DFT results

When trigonal Sr2BaS3 [P-3m1] is calculated with evGW@r²SCAN, the calculated max. energy gap near E_F is 4.128 eV and the calculated occupied-unoccupied gap is 4.128 eV.
We ran HSE06@PBE on the (11-20) surface of AgF2H [R-3m] (3.7 Å film) and found that its calculated minimum direct energy gap is 4.542 eV.
We ran hybrid DFT (HSE06) on the (11-20) surface of trigonal Ni2Co3Fe [P3m1] (d_slab = 4.9 Å) and found that its average DOS within approximately ±0.2 eV of the Fermi level is 0.200 states/eV per atom, its spin polarization P close to the Fermi level is 5.25 % and its maximum spin magnetic moment on a single atom is 3.353 μ_B.
We ran r²SCAN+rVV10 on a nanosheet of rhombohedral CoO8Cl2 [R-3] (layer count 2) (remark: doubtful) and found that its conduction-band effective mass is 8.45 m₀.
We ran rVV10 on orthorhombic SnO (tin monoxide) [Pca2_1] and found that its hole effective mass m_h* harmonically averaged over directions is 1.186 m₀.
We ran optB86b-vdW on iodine substituting for tellurium (I_Te) (site 2 of 3) in monoclinic Pt4S2Se3Te3 [Pm] (x_I = 16.7%) and found that its average DOS within approximately ±0.4 eV of the Fermi level is 0.345 states/eV per atom.
We ran DFT (LDA) on A15 niobium-germanium and found that its average DOS within approximately ±0.4 eV of the Fermi level is 1.093 states/eV per atom.
When trigonal Cr2MnSrO8 [P-3] is calculated with r²SCAN+rVV10 (remark: not the ground state), the maximum spin magnetic moment on a single atom is 4.042 μ_B.